Calculations on CdCa2Se3 (Cc, monoclinic) with G0W0@r²SCAN (with r²SCAN's spin-orbit coupling added) yield a calculated lowest direct G₀W₀ quasiparticle gap including SOC of 3.76 eV and a calculated Eg,dir − Eg (G0W0+SOC) of 0.00 eV.
Calculations on ordered AlSb0.25As0.75 (P-43m, cubic) with G0W0@r²SCAN (with r²SCAN's spin-orbit coupling added) yield a calculated lowest direct G₀W₀ quasiparticle gap including SOC of 1.57 eV and a calculated Eg,dir − Eg (G0W0+SOC) of 0.00 eV.
With G0W0@r²SCAN (with r²SCAN's spin-orbit coupling added), we obtain for SbTe2F6 (P-1, triclinic) a calculated lowest direct G₀W₀ quasiparticle gap including SOC of 2.58 eV and a calculated Eg,dir − Eg (G0W0+SOC) of 0.30 eV.
Calculations on SnGa4Sb2Te (I-42m, tetragonal) with G0W0@r²SCAN (with r²SCAN's spin-orbit coupling added) yield a calculated lowest direct G₀W₀ quasiparticle gap including SOC of 0.41 eV and a calculated Eg,dir − Eg (G0W0+SOC) of 0.00 eV.
With G0W0@r²SCAN (with r²SCAN's spin-orbit coupling added), we obtain for HgMgSeS (R3m, rhombohedral) a calculated lowest direct G₀W₀ quasiparticle gap including SOC of 1.39 eV and a calculated Eg,dir − Eg (G0W0+SOC) of 0.00 eV.
Calculations on BaHfS3 (Pnma) with G0W0@r²SCAN (with r²SCAN's spin-orbit coupling added) yield a calculated lowest direct G₀W₀ quasiparticle gap including SOC of 2.31 eV and a calculated Eg,dir − Eg (G0W0+SOC) of 0.00 eV.
Calculations on In5LiTe8 (P-42m, tetragonal) with G0W0@r²SCAN (with r²SCAN's spin-orbit coupling added) yield a calculated lowest direct G₀W₀ quasiparticle gap including SOC of 1.42 eV and a calculated Eg,dir − Eg (G0W0+SOC) of 0.00 eV.
Calculations on melilite-type distrontium magnesium disilicate with G0W0@r²SCAN (with r²SCAN's spin-orbit coupling added) yield a calculated lowest direct G₀W₀ quasiparticle gap including SOC of 8.06 eV and a calculated Eg,dir − Eg (G0W0+SOC) of 0.33 eV.
Calculations on WScN2 (P-1, triclinic) with G0W0@r²SCAN (with r²SCAN's spin-orbit coupling added) yield a calculated lowest direct G₀W₀ quasiparticle gap including SOC of 0.78 eV and a calculated Eg,dir − Eg (G0W0+SOC) of 0.14 eV.
With G0W0@r²SCAN (with r²SCAN's spin-orbit coupling added), we obtain for thortveitite-type In2Ge2O7 (C2/m) a calculated lowest direct G₀W₀ quasiparticle gap including SOC of 4.54 eV and a calculated Eg,dir − Eg (G0W0+SOC) of 0.00 eV.
With G0W0@r²SCAN (with r²SCAN's spin-orbit coupling added), we obtain for Zn2Cd3TeSe4 (Imm2, orthorhombic) a calculated lowest direct G₀W₀ quasiparticle gap including SOC of 1.49 eV and a calculated Eg,dir − Eg (G0W0+SOC) of 0.00 eV.
Calculations on InBiTe3 (P21/m, monoclinic) with G0W0@r²SCAN (with r²SCAN's spin-orbit coupling added) yield a calculated lowest direct G₀W₀ quasiparticle gap including SOC of 0.47 eV and a calculated Eg,dir − Eg (G0W0+SOC) of 0.04 eV.
With G0W0@r²SCAN (with r²SCAN's spin-orbit coupling added), we obtain for aluminum orthotantalate (Cmmm, orthorhombic) a calculated lowest direct G₀W₀ quasiparticle gap including SOC of 4.09 eV and a calculated Eg,dir − Eg (G0W0+SOC) of 0.00 eV.
Calculations on orthorhombic lanthanum scandium oxide with G0W0@r²SCAN (with r²SCAN's spin-orbit coupling added) yield a calculated lowest direct G₀W₀ quasiparticle gap including SOC of 6.97 eV and a calculated Eg,dir − Eg (G0W0+SOC) of 0.00 eV.
With G0W0@r²SCAN (with r²SCAN's spin-orbit coupling added), we obtain for pyrochlore lanthanum zirconium oxide a calculated lowest direct G₀W₀ quasiparticle gap including SOC of 6.03 eV and a calculated Eg,dir − Eg (G0W0+SOC) of 0.00 eV.
With G0W0@r²SCAN (with r²SCAN's spin-orbit coupling added), we obtain for Tl2SiSe3 (P-1, triclinic) a calculated lowest direct G₀W₀ quasiparticle gap including SOC of 2.59 eV and a calculated Eg,dir − Eg (G0W0+SOC) of 0.10 eV.
Calculations on Mg3CaSi4O12 (C2, monoclinic) with G0W0@r²SCAN yield a calculated lowest direct G₀W₀ quasiparticle gap including SOC of 8.30 eV and a calculated Eg,dir − Eg (G0W0+SOC) of 0.00 eV.
Calculations on ZnCd2Te2Se (Cmc21, orthorhombic) with G0W0@r²SCAN (with r²SCAN's spin-orbit coupling added) yield a calculated lowest direct G₀W₀ quasiparticle gap including SOC of 1.80 eV and a calculated Eg,dir − Eg (G0W0+SOC) of 0.00 eV.
With G0W0@r²SCAN (with r²SCAN's spin-orbit coupling added), we obtain for ordered Mg0.75Cd0.25Se (I-42m, tetragonal) a calculated lowest direct G₀W₀ quasiparticle gap including SOC of 3.72 eV and a calculated Eg,dir − Eg (G0W0+SOC) of 0.00 eV.
With G0W0@r²SCAN (with r²SCAN's spin-orbit coupling added), we obtain for Aurivillius-phase SrBi2Ta2O9 (Cmc21) a calculated lowest direct G₀W₀ quasiparticle gap including SOC of 4.22 eV and a calculated Eg,dir − Eg (G0W0+SOC) of 0.06 eV.
With G0W0@r²SCAN (with r²SCAN's spin-orbit coupling added), we obtain for Bi2Sr2O2S3 (C2/m, monoclinic) a calculated lowest direct G₀W₀ quasiparticle gap including SOC of 2.05 eV and a calculated Eg,dir − Eg (G0W0+SOC) of 0.09 eV.
Calculations on Zn4CdSe4S (Imm2, orthorhombic) with G0W0@r²SCAN (with r²SCAN's spin-orbit coupling added) yield a calculated lowest direct G₀W₀ quasiparticle gap including SOC of 2.53 eV and a calculated Eg,dir − Eg (G0W0+SOC) of 0.00 eV.
Calculations on InGeO3 (P-31m, trigonal) with G0W0@r²SCAN (with r²SCAN's spin-orbit coupling added) yield a calculated lowest direct G₀W₀ quasiparticle gap including SOC of 3.75 eV and a calculated Eg,dir − Eg (G0W0+SOC) of 0.25 eV.
With G0W0@r²SCAN (with r²SCAN's spin-orbit coupling added), we obtain for SiTe (Cmc21) a calculated lowest direct G₀W₀ quasiparticle gap including SOC of 1.35 eV and a calculated Eg,dir − Eg (G0W0+SOC) of 0.17 eV.